When O6Si2Sn (C2, #5) ((001)-plane biaxial strain: -1.6%) is calculated with GGA-PBE, the calculated band gap is 3.30 eV.